Compound	Symmetry	System	Theory	Remark	Result
wurtzite GaN	P63mc	Sr on Ga's site, net spin 2 μB at charge +1 and 1 μB at charge 0	HISS	this method missed its lab check	transition level ε(+/0) measured from the VBM 0.65 eV; transition level ε(+/0) measured down from the CBM 3.41 eV
vacancy–substitutional complex V_Se–Cr_Mo in a freestanding 2H-MoSe2 sheet	-	-	dielectric-dependent range-separated hybrid r2SCAN	such values missed their lab check	transition level ε(+/0) measured from the VBM 0.32 eV; transition level ε(+/0) measured down from the CBM 2.11 eV; vacuum-aligned ε(+1/0) -5.66 eV; transition level ε(0/-) measured from the VBM 1.30 eV; transition level ε(0/-) measured down from the CBM 1.14 eV; vacuum-aligned ε(0/-1) -4.69 eV
monoclinic HfO2	P21/c	vanadium (V, which isn't a vacancy) on Hf's site, net spin 2 μB at charge -1 and 3 μB at charge -2	HISS	this method missed its lab check	transition level ε(-/2-) measured from the VBM 5.10 eV; transition level ε(-/2-) measured down from the CBM 1.48 eV
zirconium silicate	I4_1/amd	phosphorus substituting for zirconium	r2SCAN with HSE06 band edges	the carriers may be the host's own; a charge may not be stable; the host's gap may be too narrow; this method missed its lab check	transition level ε(-/2-) measured from the VBM 6.03 eV; transition level ε(-/2-) measured down from the CBM 0.42 eV